Computed values

Compound, Symmetry, System, Method, Remark, Result
gaseous [InCl3]2, -, name: indium trichloride dimer, ωB97X-D3(BJ), -, In–In distance 3.515 Å; minimum internuclear distance r_min(In–Cl) 2.284 Å
unsupported (110) nanosheet comprising 4 cationic layers of t-ZrO2 (P42/nmc), -, "Miller indices referred to a 3.6 × 3.6 × 5.2 Å cell, clean surface, symmetry-constrained", r2SCAN+rVV10, this method missed its lab check; keeps its phase only while its symmetry is held, "relative change in interlayer spacing from the bulk value for cation layers 1 and 2 (layer 1 at the surface, mean of the two faces) 2.5 %; relative change in interlayer spacing from the bulk value for cation layers 2 and 3 (layer 1 at the surface, mean of the two faces) 1.6 %"
Nb–N bond cleavage in NbO(OH)2-NHNbO(OH)2 (a cluster model of an oxidized niobium nitride surface) by H3PO4 in aqueous solution, -, "3 added explicit waters, c(etchant) = 1 mol/L, via initial addition of the new group to the metal", PBE0-D3(BJ)/SMD//B3LYP-D4, "this method missed its lab check; includes the metal's uptake of water; the metal may hold too few waters; forms with a further bridge, which can be much lower, were left out", "free energy of intermediate 3 with respect to the isolated reactants at 25 °C (bond not yet cleaved, metal bearing a new group other than water) -67.9 kJ/mol; Gibbs free energy of the fourth transition state (Nb-N bond cleavage) relative to the separated reactants at 25 °C -55.7 kJ/mol; relative free energy of the product complex (PC) at 25 °C, with the sum of the isolated reactants set to zero -126.8 kJ/mol"
rutile TiO2/GeO2 (110) superlattice, -, "2 and 2 cation planes in turn, stress-free, space group Pmma, the ideal rutile cell's axes a ≤ b", PBEsol, not checked against measurements, unit cell parameter a 4.520 Å; b 4.520 Å; lattice parameter c 2.907 Å; cell volume per formula unit 29.69 Å^3
a-Si3N4 with 4.3 NH2/nm² and 4.3 NH/nm², -, "reaction N-H* + MoO2Cl2 → N-MoO2Cl* + HCl at a full inhibitor layer of hexafluoroacetylacetone (enol) (bound by Hhfac + NH2* → C5HO2F6* + NH3; 1.7 per nm²), less one molecule per cell,, 1.16 nm² surface unit cell, gas-phase pressure of 10 Pa", transition-state theory on optB88-vdW//r2SCAN+rVV10, "not checked against measurements; from a constrained structure, not a true saddle; its edge-sharing tetrahedra may be unusually reactive; one patch of a glass that a learned potential made; the slab has a lower form; with estimated vibrations", "Arrhenius activation energy referenced to the adsorbed state at 400 °C 1.05 eV; log10[k(400 °C)/s⁻¹] for the adsorbed precursor state reacting 5.4; base-10 logarithm of the reactive sticking coefficient, 400 °C -3.9"
RhH(PF3)4(g) + 2 H2O2(g) → Rh(s) + 4 POF3(g) + (5/2) H2(g), -, -, RPBE//rev-vdW-DF2, "this method missed its lab check, putting depositions too far uphill", electronic reaction energy ΔEr -6.28 eV; reaction free energy at 200 °C with each gas at 1 bar -8.64 eV; reaction free energy at 300 °C with each gas at 1 bar -9.03 eV; reaction free energy at 400 °C with each gas at 1 bar -9.41 eV
bare C54-TiSi2(001), -, "reaction Hf(NMe2)4 → C8H23HfN4* + H* (by C-H scission; Hf(NMe2)4 = tetrakis(dimethylamido)hafnium) at a full inhibitor layer of bis(dimethylamino)dimethylsilane (bound by SiMe2(NMe2)2 → SiC4H12N* + C2H6N*; 1.3 per nm²), 1.57 nm² cell, gas at 10 Pa", transition-state theory on optB88-vdW//r2SCAN+rVV10, "not checked against measurements; a product has no bond to the surface, and might desorb; assumes that the H is carried off; the slab has a lower form; with estimated vibrations", "log10 of the net turnover frequency in s⁻¹ at 150 °C, neglecting competing reactions -15.9; log10 of the net turnover frequency in s⁻¹ at 250 °C, neglecting competing reactions -14.2; log10 of the net turnover frequency in s⁻¹ at 350 °C, neglecting competing reactions -13.1"
the gas-phase dissociative ionization e⁻ + Rh(allyl) → Rh + allyl⁺ + 2 e⁻, -, -, r2SCAN-D4//ωB97X-D3(BJ), not checked against measurements; a ground state's spin is unsure; an atom's spin-orbit lowering may be too small, 0 K thermochemical threshold energy 11.30 eV
amorphous In-Ga-Zn oxide (In:Ga:Zn = 1:1:2), -, "O atom (bonded to 2 In, 1 Ga and 1 Zn at 2.03 to 2.19 Å), defect-free, quenched sample 3", r2SCAN with semicore states, such values missed their lab check; a learned potential made the glass, ¹⁷O QCC (C_Q) 3.26 MHz
short-circuited Ru(0001)/Hf0.5Zr0.5O2(111)/Ru(0001) capacitor with a polar Pca2_1 film, -, "6 cation planes thick, ordered alloy, hcp Ru strained to fit the film, abrupt single-domain model, polarization counted from cubic fluorite, with Ta in place of all the outermost cations and 1/2 O added for each outermost cation at its top interface, polarized toward the top interface", RPBE on r2SCAN+rVV10 geometries, not checked against measurements; the film became distorted at an interface, top-contact Schottky barrier for electrons minus that of the stoichiometric contact -0.67 eV
InGaZnO4 quenched into the amorphous state at 3 K ps⁻¹, -, "O atom (bonded to 2 In and 1 Zn; 3.77 Å from the defect) at interstitial H (charge -1; as H on metal; nearest metals In at 1.8 Å, Ga at 2.1 Å, Ga at 2.6 Å, Ga at 2.8 Å and Ga at 2.8 Å)", r2SCAN, "such values missed their lab check; a learned potential made the glass; usually not the lowest form at this charge; includes a lasting rearrangement of the glass; the sign means little, as η is near 1", ¹⁷O QCC (C_Q) 4.43 MHz; quadrupolar asymmetry parameter ηQ 0.93
methylated amorphous SiO2 with 2.8 Si-CH3/nm² and 1.4 OH/nm² (model of SiOCH), -, "reaction O-H* + RuCpEt(CO)2 → O-RuEt(CO)2* + CpH (RuCpEt(CO)2 = dicarbonyl(cyclopentadienyl)(ethyl)ruthenium) at a full inhibitor layer of (dimethylamino)trimethylsilane (bound by SiMe3(NMe2) + H* → SiC3H9* + C2H7N; 0.7 per nm²), 1.45 nm² of surface per supercell", r2SCAN+rVV10, one patch of a glass that a learned potential made; the slab may have a lower form, QTAIM charge of the reacting O atom at the transition state -1.44 e; QTAIM charge of the reacting H atom at the transition state 0.41 e; QTAIM charge of the reacting Ru atom at the transition state 0.97 e; QTAIM charge of the reacting C atom at the transition state -0.17 e
2H-WSe2, -, "defect pair of a Se vacancy defect and N replacing Se, 2H stacking, cell parameters taken from experiment, defect charge -1", r2SCAN, "such values missed their lab check, which had only other elements; the ground state's spin is unsure", "initial-state chemical shift of the selenium 3d binding energy for one atom 4.9 Å from the centre of the defect, referenced to the perfect lattice -0.37 eV; initial-state chemical shift of the selenium 3d binding energy for one atom 5.3 Å from the centre of the defect, referenced to the perfect lattice -0.37 eV"
amorphous oxide with a metal composition of In:Ga:Zn = 1:2:1, -, "Ga atom (neighbours O at 1.81, 1.85, 1.89 and 1.90 Å; nearest metal Zn at 3.04 Å; 3.02 Å from the defect) at interstitial H (charge +1; as a hydroxyl; nearest metals Zn at 2.3 Å, Ga at 2.5 Å, In at 2.7 Å, Zn at 2.8 Å and Ga at 3.0 Å)", r2SCAN, "not checked against measurements; a learned potential made the glass; includes a lasting rearrangement of the glass; without the cell's charged background, about 0.2 eV higher per unit of positive charge; with the core hole its sign may differ", "initial-state Ga 1s core-level binding energy shift relative to the Ga average in the defect-free film -0.18 eV; Ga 1s BE shift (initial state only, same atom, defective minus pristine) -0.26 eV"
pair of neutral He and Pd atoms in vacuum, -, "lowest-energy state found, μ > 0 for Pd(δ+) polarity", scalar-relativistic r2SCAN, -, electric dipole moment at an internuclear distance of 0.07 Å 0.72 D; electric dipole moment at an internuclear distance of 0.1 Å 0.86 D; electric dipole moment at an internuclear distance of 0.125 Å 0.94 D; electric dipole moment at an internuclear distance of 0.15 Å 0.97 D; electric dipole moment at an internuclear distance of 0.2 Å 0.98 D; electric dipole moment at an internuclear distance of 0.25 Å 1.07 D
dissociative ionization of gas-phase ZrF2(OH) by electron impact to give ZrF(OH)⁺ + F + 2e⁻, -, -, r2SCAN-D4//ωB97X-D3(BJ), not checked against measurements, 0 K thermochemical threshold energy 13.57 eV
monoclinic HfO2, P21/c, "As on O's site, on the O site with 3 Hf neighbours at a mean 2.08 Å, net spin 0 μB at charge +3 and 1 μB at charge +2, in a metastable form at charge +3", HSE06, it has rearranged away from the named sites; one charge is never the lowest (negative U); such values missed their lab check, full width at half maximum of the emission band at 0 K for electron capture at charge +3 0.45 eV
pseudomorphic Ni/Rh(110), -, -, r2SCAN+rVV10, "this method missed its lab check on wetting; the slab's magnetism may be an artefact; two layers have merged into one denser, buckled layer", per-atom energy of added monolayer 3 with the unstrained bulk metal as zero 0.07 eV
OH⁻-induced splitting of Si(OSiH3)3-OSiH3 (SiO2 model cluster) at its Si–O bond under aqueous conditions, -, "microsolvated by 3 extra waters, 1 mol/L etchant, associative route", ωB97M-V/SMD//B3LYP-D4, this method missed its lab check, "free energy of activation ΔG_act (25 °C, max. rise from reactants or any prior minimum) 54.2 kJ/mol; log10 of the Eyring rate constant per bond (s⁻¹) at 25 °C and 1 M etchant 3.3; Eyring log(k2/M⁻¹ s⁻¹) per bond at 25 °C and infinite dilution 3.3"
amorphous oxide with a metal composition of In:Ga:Zn = 3:1:2, -, "Zn atom (bonded to 4 O; 2.43 Å from the defect) at interstitial H (charge -1; as H on metal; nearest metals In at 1.7 Å, Zn at 2.4 Å, Zn at 2.4 Å, Zn at 2.5 Å and In at 2.8 Å)", LAK on r2SCAN geometries, such values missed their lab check; a learned potential made the glass; usually not the lowest form at this charge, C_Q (e²qQ/h) of ⁶⁷Zn 26.8 MHz
O at the asymmetric 33.6° grain boundary (-2 -13 5)/(-3 -3 2) (Σ33) in bcc Mo, -, "lowest arrangement found, 2.86 solute atoms per nm²", PBEsol + Landauer transport, the same calculation in r2SCAN missed its lab check on pure metals' clean boundaries, added area-specific resistance vs. the undoped boundary 0.124 fΩ m²; area-specific resistance 0.937 fΩ m²; mean electron reflection probability for incidence from the (-2 -13 5) grain 54.4 %; mean electron reflection probability for incidence from the (-3 -3 2) grain 53.6 %; G/A (Landauer) 0.5768 ×10¹⁵ S/m²
gas-phase fragmentation of the rearranged InF3(CO)⁺ cation to InF2(CO)⁺ and atomic fluorine, -, -, ωB97M-V//ωB97X-D3(BJ), not checked against measurements, dissociation energy at 0 K 1.14 eV
"CH2NH on Si-terminated MnP-type RhSi(011), axes b < a < c", -, -, detailed balance with unit sticking on r2SCAN+rVV10//rev-vdW-DF2, the same calculation in rev-vdW-DF2 missed its lab check on binding energies, log10 of the desorption rate constant in s⁻¹ at 200 °C 0.8; log10 of the desorption rate constant in s⁻¹ at 300 °C 3.7; log10 of the desorption rate constant in s⁻¹ at 400 °C 5.8
"CH4-adsorbed hydroxylated bixbyite In2O3 (111) surface, 3.4 bridging OH groups/nm²", -, "molecular adsorbate, areal density 0.56 nm⁻²", RPBE-D3//r2SCAN+rVV10, not checked against measurements, ΔE_ads (negative means binding) -0.26 eV
pair of neutral H and Cu atoms in vacuum, -, "lowest electronic state found, unrestricted calculation", scalar-relativistic r2SCAN, -, Nα − Nβ at R = 0.25 Å 0.00; Nα − Nβ at R = 0.3 Å 0.00; Nα − Nβ at R = 0.35 Å 0.00; Nα − Nβ at R = 0.4 Å 0.00; Nα − Nβ at R = 0.45 Å 0.00; Nα − Nβ at R = 0.5 Å 0.00
gaseous O3, -, name: ozone, PBE0-D3(BJ)//ωB97X-D3(BJ), -, vertical ionization potential 12.66 eV
the gas-phase dissociative electron attachment e⁻ + Rh(acac)(C4H6) → Rh(C4H6)⁻ + acac, -, "acac: acetylacetonato, ligand: butadiene", ωB97M-V//ωB97X-D3(BJ), not checked against measurements; a ground state's spin is unsure, 0 K thermochemical threshold energy 3.84 eV
N on O's site in amorphous In-Zn oxide (In:Zn = 1:1), -, "mean over sites, Fermi level at the conduction band minimum, against ½N2 and ½O2", HSE06 (relaxed in HSE06), "a learned potential made the glass; not checked against measurements, and a related check on crystals missed", E^f (q = +1) 5.17 eV; E^f (q = 0) 4.69 eV
gas-phase dissociative electron attachment e⁻ + AlH2(SiMe3) → AlH2 + SiMe3⁻, -, -, ωB97M-V//ωB97X-D3(BJ), not checked against measurements, 0 K thermochemical threshold energy 2.06 eV
zinc-blende Ge0.5Si0.5, -, Co replacing Ge, DD-RSH-CAM, less sure for a partly filled d or f shell; this method missed its lab check, (-1/0) level relative to the valence band maximum 0.56 eV; (-1/0) level's depth below the conduction band minimum 0.45 eV
first transition state for Si–O bond cleavage in SiF3-OSiH3 (SiO2 cluster model) by HF in water, -, "3 further explicit waters, etchant at 1 mol/L, associative path; at this point: Si-F forms and 2 H transfers", ωB97M-V/SMD//B3LYP-D4, -, Si-O WBO (bond to leaving group) 0.79; intrinsic atomic orbital (IAO) charge on the Si center 2.10 e; leaving-oxygen IAO charge -1.02 e; bond order (Wiberg) of the nascent Si–F bond 0.14
single Ag adatom on free-standing pristine monolayer h-BN under 2% biaxial tensile strain, -, "initial adsorption site, periodic layer of 72 atoms per supercell", r2SCAN+rVV10, -, highest occupied molecular orbital (HOMO) energy with respect to the vacuum on the atom's side of the sheet -4.54 eV; E_LUMO vs. vacuum level on the side with the atom -3.26 eV